{"compound": "orthorhombic BaIr4Ge6", "space_group": "Fmm2", "method": "DFT (r2SCAN)", "real relative permittivity (n² − k²) at 633 nm": 20, "imaginary part of the relative permittivity at 633 nm": 16}
{"compound": "YIrGaAl4", "space_group": "P4/mmm", "method": "DFT (r2SCAN)", "bulk elastic modulus [GPa]": 106}
{"compound": "monoclinic C8H20N2O10", "space_group": "P2_1/c", "method": "r2SCAN+rVV10", "average partial charge on carbon by Bader partitioning [e]": 1.05, "average partial charge on hydrogen by Bader partitioning [e]": 0.32, "average partial charge on oxygen by Bader partitioning [e]": -1.25, "average partial charge on nitrogen by Bader partitioning [e]": -1.18}
{"compound": "hexagonal LaPdAs", "space_group": "P6_3/mmc", "method": "DFT (r2SCAN)", "(ρλ)_max (worst transport axis) [×10⁻¹⁶ Ω m²]": 409}
{"compound": "cubic NbCo7", "space_group": "Fm-3m", "method": "DFT (r2SCAN)", "bare Drude plasma energy [eV]": 3.74, "first (lowest) plasmon energy [eV]": 11.73, "LSPR quality factor −ε′/ε″ (λ = 633 nm)": 0.20, "total solar absorptance of an opaque surface [%]": 35, "daylight transmittance of a 10 nm film [%]": 15, "⟨ε2^inter⟩ (800–2500 nm)": 55}
{"compound": "monoclinic Sr2Zn3In", "space_group": "Cm", "method": "DFT (r2SCAN)", "per-atom electron population of the occupied Zn(3d) states": 10, "band center ε_3d − EF of occupied Zn states [eV]": -7.22, "per-atom electron population of the occupied In(5s) states": 1.6, "band center ε_5s − EF of occupied In states [eV]": -5.39, "per-atom electron population of the occupied In(5p) states": 3.6, "band center ε_5p − EF of occupied In states [eV]": -1.66}
{"compound": "rhombohedral Sn2BiAs", "space_group": "R-3m", "method": "r2SCAN+rVV10", "average QTAIM atomic volume of Sn [Å3]": 24.8, "average QTAIM atomic volume of Bi [Å3]": 32.6, "average QTAIM atomic volume of As [Å3]": 26.2}
{"compound": "tetragonal Hf2CoNi", "space_group": "P4/mmm", "method": "DFT (r2SCAN)", "imaginary part of the interband dielectric function at 3 eV": 14, "imaginary part of the interband dielectric function at 5 eV": 13}